First-principles data

Formula; Space group; System; Method; Remark; Result
adsorbed CO2 on the mixed Ru/Si-terminated (110) surface of CsCl-type RuSi with a precoverage of 12.3 O atoms per nm²; -; 0.97 nm² cell; rev-vdW-DF2; "the surface itself rearranges; the layer has a lower arrangement that the search missed; the search may have missed a lower arrangement of the layer; may include a further rebuilding of the surface"; O–C bond length in the adsorbate 1.17 angstrom
IrO2 (iridium dioxide); P4_2/mnm; Y diffusion by exchange with a vacancy, on Ir's site, paired with a vacancy of Ir, rich limits set by the pure elements or spontaneous vacancies, ignoring other compounds; RPBE on r2SCAN geometries; "the same calculation in r2SCAN missed its lab check; a structure wasn't relaxed in its final electronic state; diffusion in real samples may be far faster"; "activation energy of diffusion with equilibrium vacancies, Ir-rich 6.19 eV; activation energy of diffusion with equilibrium vacancies, O-rich 4.36 eV"
3R-molybdenum disulphide; -; Pb dopant on a Mo site, with the pure elements as reservoirs; rev-vdW-DF2 with HSE06 band edges; not checked against measurements; "formation energy for EF in the middle of the band gap 6.40 eV; ground-state defect charge for EF − EV = Eg/2 -1 e"
alpha-Al2O3; R-3c; Pd migration by the interstitial mechanism, path: the lowest for long-range travel, charge +2; HSE06; "a change of spin could lower the barrier; the supercell may bias an open shell's anisotropy; not checked against measurements"; "strain derivative of the migration barrier for biaxial strain in the (001) plane (tensile positive) -30 meV/%; minimum strain derivative of the migration barrier over orientations, uniaxial stress along [100] (tensile strain positive) -108 meV/%; (∂Em/∂ε)_max over orientations, uniaxial stress along [100], tension positive 69 meV/%"